- IrRu$_{7}$Si$_{8}$ in Fmmm, neutral Ru vacancy (site 3 of 3), supercell of 32 atoms: r2SCAN meta-GGA (remark: doubtful) DOS near E$_{F}$ (about ±0.4 eV) 0.170 states/eV per atom
- In$_{3}$Ag$_{7}$ in C2/m: GAM DOS near E$_{F}$ (about ±0.4 eV) 0.306 states/eV per atom
- Cu$_{3}$NiLa$_{2}$Si$_{4}$ in P$\bar{4}$m2: HSE06 hybrid DFT DOS near E$_{F}$ (about ±0.4 eV) 0.275 states/eV per atom
- ZnLaSi in P6$_{3}$/mmc, Li atom occupying a Zn lattice site, on 1 of 12 sublattice sites: DFT (PBEsol) DOS near E$_{F}$ (about ±0.4 eV) 0.638 states/eV per atom
- Zr$_{5}$Ge$_{3}$ in P6$_{3}$/mcm, Ti atom occupying a Zr lattice site (15-fold site), on 1 of 20 sublattice sites: DFT (PBEsol) DOS near E$_{F}$ (about ±0.4 eV) 0.561 states/eV per atom
- Ir$_{12}$VHf$_{3}$ in P4/mmm: mBEEF DOS near E$_{F}$ (about ±0.4 eV) 0.634 states/eV per atom
- ZrSc$_{2}$Ba$_{3}$O$_{9}$ in P$\bar{3}$m1: HSE06 hybrid DFT DOS near E$_{F}$ (about ±0.4 eV) 0.586 states/eV per atom, G$_{H}$ 70.16 GPa, polycrystalline Young's modulus (Hill) 179.8 GPa, C11 224.5 GPa, C12 88.47 GPa, C13 96.25 GPa
- Sc2Cu2Si3 in P21/m: r2SCAN+D3(BJ) DOS near E$_{F}$ (about ±0.4 eV) 0.266 states/eV per atom